Calculations on ordered AlAs0.5Sb0.5 (space group P3m1) (-3% biaxial strain parallel to (0001)) with DFT-r2SCAN yield a strain energy of 22.42 meV/atom and a half-trace of the in-plane stress tensor (compression negative) of -4.793 GPa.